Computed values

r2SCAN+rVV10 run on TiO₂(101) (anatase, clean surface), Cl atom (bonded to Ta; 2.4 Å above the adsorbate-free surface's top heavy atom; one of 2 alike) of intact adsorbed TaCl5, at a coverage of 0.86/nm² finished: bond length Cl-Ta = 2.30 Å